First-principles data

crystal	system	theory	remark	net Bader charge of the carbon atom in the ground state [e]	final-state partial charge on C from Bader analysis, including the charge of the core hole [e]	extra electrons in the adsorbate's Bader volumes with the core hole relative to the ground state (overestimate of charge transfer)
amorphous SiO2 surface at a coverage of 4.1 OH per nm²	C atom (in C6H6N; bonded to 2 C and N) of the adsorbed product of the step OH* + aniline → NHPh* + H2O, 0.69 nm⁻² coverage	r²SCAN on r²SCAN+rVV10 geometries	one small patch, and a learned potential made the glass; the surface is metastable, as it has a lower form; the product may have lower forms	0.36	-0.82	0.10
Ru(0001)-p(2×2)-O (θ = 1/4, hcp sites)	C atom (in C2H5; bonded to 3 H and C) of reacted RuCpEt(CO)2 (split into C7H5O2Ru (on Ru) and C2H5 (on Ru)), 0.99 nm⁻² coverage	r²SCAN on r²SCAN+rVV10 geometries	other products may be lower	-0.02	-1.10	0.64